r2SCAN + transition-state theory with a kT/h prefactor predicts that an O vacancy near the interface of SiO2 on Si(001) (0.1 Å into the Si from interface 1, total charge 0, reaction: Si-Si + HF → Si-F + H-Si) (remark: one path at one site in one model; not checked against measurements) has a log10 of the forward rate constant (s⁻¹) from the ZPE-corrected barrier at 125 °C of -3.2, a log10 of the forward rate constant (s⁻¹) from the ZPE-corrected barrier at 400 °C of 3.6, a log10(k_rev/s⁻¹) with zero-point energy correction at 125 °C of -11.0 and a log10(k_rev/s⁻¹) with zero-point energy correction at 400 °C of -1.0.